* α-cristobalite SiO2(101) with 4.9 single silanols per nm², surface O atom (bonded to H and Si, and to Hf of the adsorbate; donating an H bond to O; 0.1 Å below the adsorbate-free surface's top heavy atom) beside the adsorbed product of the step O-H* + HfI4 → O-HfI3* + HI, coverage 0.61 per nm²: r2SCAN on r2SCAN+rVV10 geometries (remark: the product may have lower forms) Q_Bader of O (ground state) -1.49 e, final-state Bader charge of O, including the core-hole charge -0.97 e
* bare monoclinic HfO2(-111), surface O atom (bonded to 2 Hf, and to Mo of the adsorbate; 0.2 Å above the adsorbate-free surface's top heavy atom) beside reacted MoF6 (split into F5Mo (on Hf and O) and F (on Hf)), coverage 0.76 per nm²: r2SCAN on r2SCAN+rVV10 geometries (remark: other products may be lower) Q_Bader of O (ground state) -1.03 e